First-principles data

| crystal | space group | case | method | result | experiment |
|---|---|---|---|---|---|
| trigonal Ti$_2$Nb$_3$Se$_7$Te$_3$ | P3m1, No. 156 | - | DFT-HSE06 | density of states N(E) averaged over approximately E$_F$ ± 0.4 eV 0.375 states/eV per atom | - |
| CrRhPtPd | P4mm | - | DFT-HSE06 | density of states N(E) averaged over approximately E$_F$ ± 0.4 eV 0.538 states/eV per atom; max. atomic spin moment m$_s$ 3.201 μB | - |
| tetragonal Pt$_7$ZrCa$_2$P$_3$ | I$\bar{4}$m2, No. 119 | - | DFT-HSE06 | density of states N(E) averaged over approximately E$_F$ ± 0.4 eV 0.264 states/eV per atom | - |
| triclinic Nb$_2$PtS$_6$ | P$\bar{1}$, No. 2 | chemically ordered, P$\bar{1}$ | BEEF-vdW | density of states N(E) averaged over approximately E$_F$ ± 0.4 eV 0.392 states/eV per atom | - |
| rhombohedral In$_2$Ta$_3$S$_6$ | R32, No. 155 | - | DFT-PBEsol | density of states N(E) averaged over approximately E$_F$ ± 0.4 eV 0.262 states/eV per atom | - |
| rhombohedral Pb$_2$Ir$_3$Co$_3$Ca$_4$ | R$\bar{3}$m, No. 166 | (0001) biaxial strain, ε = +3% | DFT-r2SCAN | density of states N(E) averaged over approximately E$_F$ ± 0.4 eV 0.670 states/eV per atom; spin polarization P close to the Fermi level -22.01 %; max. atomic spin moment m$_s$ 1.886 μB; strain energy per atom 17.98 meV/atom; average of the two in-plane principal stresses (tension taken as positive) 4.688 GPa | - |
| monoclinic IrCoTi$_8$ | P2$_1$/m, No. 11 | strained +0.75% in shear between [001] and [100] | OFR2 | density of states N(E) averaged over approximately E$_F$ ± 0.4 eV 1.263 states/eV per atom | - |
| trigonal HfSc$_2$Ba$_3$O$_9$ | P$\bar{3}$m1, No. 164 | (0001) biaxial strain, ε = -1% | MVS | density of states N(E) averaged over approximately E$_F$ ± 0.4 eV 0.786 states/eV per atom | - |
| orthorhombic Bi$_2$Fr$_9$Sb | Immm, No. 71 | - | DFT-PBEsol | density of states N(E) averaged over approximately E$_F$ ± 0.4 eV 0.583 states/eV per atom | - |
| hexagonal Co$_2$Nb | P6$_3$/mmc, No. 194 | -1.5% [0001] uniaxial strain | MS0 | density of states N(E) averaged over approximately E$_F$ ± 0.4 eV 1.013 states/eV per atom; spin polarization P close to the Fermi level 10.37 %; max. atomic spin moment m$_s$ 1.382 μB | - |
| MnSnGe | I4mm | spins parallel | DFT (LDA) | density of states N(E) averaged over approximately E$_F$ ± 0.4 eV 0.734 states/eV per atom; spin polarization P close to the Fermi level 22.47 %; max. atomic spin moment m$_s$ 1.202 μB | - |
| triclinic PdNiPt$_2$Se$_8$ | P$\bar{1}$, No. 2 | same cell size and shape as Pt$_2$NiPdS$_8$ | DFT-r2SCAN | density of states N(E) averaged over approximately E$_F$ ± 0.4 eV 0.364 states/eV per atom | - |
| hexagonal AlNbTiC | P6$_3$mc, No. 186 | - | DFT-PBEsol | density of states N(E) averaged over approximately E$_F$ ± 0.4 eV 0.351 states/eV per atom; energy per atom referenced to the P$\bar{3}$m1-ordered phase with 0% unlike pairs -19.92 meV/atom | - |
| trigonal Pb$_7$Nb$_{10}$ | P$\bar{3}$1m, No. 162 | - | HISS | density of states N(E) averaged over approximately E$_F$ ± 0.4 eV 0.438 states/eV per atom | - |
| tetragonal Sn$_3$Np | P4/mmm, No. 123 | (100) biaxial strain, ε = +1% | DFT (LDA) | density of states N(E) averaged over approximately E$_F$ ± 0.4 eV 1.824 states/eV per atom; max. atomic spin moment m$_s$ 3.614 μB | unstrained Sn3Np (AuCu3 type, Pm-3m): ordered moment = 0.29 μB (for Np, from Mössbauer effect, not neutrons) |
| monoclinic MgZn$_2$Au$_8$ | C2/m, No. 12 | same cell size and shape as Au$_8$Zn$_2$Ga | DFT-HSE06 | density of states N(E) averaged over approximately E$_F$ ± 0.4 eV 0.227 states/eV per atom | - |